Computed values

Within HSE06 on r2SCAN geometries, a Ga atom (bonded to 4 O; 3.30 Å from the defect) at interstitial H (charge -1; as a hydroxyl; nearest metals Zn at 2.4 Å, In at 2.5 Å, In at 2.6 Å, In at 2.9 Å and In at 3.1 Å) in amorphous phase of In-Ga-Zn-O with 5:1:3 cation stoichiometry (remark: such values missed their lab check; a learned potential made the glass; it may ionize in a larger cell; metals trap two of the electrons, and in HSE06 such forms are almost never as stable as charge +1; includes a lasting rearrangement of the glass; the sign means little, as η is near 1) is found to have a ⁷¹Ga C_Q of 16.0 MHz.

A Ga atom (bonded to 4 O; 3.82 Å from the defect) at an O vacancy (charge 0; the missing O was bonded to 2 In and 1 Ga; nearest metals Ga at 1.6 Å, In at 2.2 Å, In at 2.6 Å, Ga at 3.0 Å and In at 3.6 Å) in amorphous In-Ga oxide (In:Ga = 3:1) was studied in DFT (r2SCAN) (remark: such values missed their lab check; a learned potential made the glass; the sign means little, as η is near 1), where its ⁷¹Ga C_Q equals -10.9 MHz and its EFG asymmetry parameter η equals 0.96.

A Ga atom (bonded to 4 O; 2.87 Å from the defect) at interstitial H (charge +1; as a hydroxyl; nearest metals In at 2.5 Å, Zn at 2.6 Å, In at 2.6 Å, Zn at 2.7 Å and Ga at 2.9 Å) in amorphous InGaZnO4 of low density (5.53 g/cm³) was studied in DFT (r2SCAN) (remark: such values missed their lab check; a learned potential made the glass; includes a lasting rearrangement of the glass), where its ⁷¹Ga C_Q equals -25.0 MHz and its EFG asymmetry parameter η equals 0.56.

A Ga atom (bonded to 5 O at 1.84 to 2.14 Å) in amorphous phase of In-Ga-Zn-O with 1:1:2 cation stoichiometry (defect-free, quenched sample 3) was studied in LAK on r2SCAN geometries (remark: such values missed their lab check; a learned potential made the glass), where its ⁷¹Ga C_Q equals -16.0 MHz.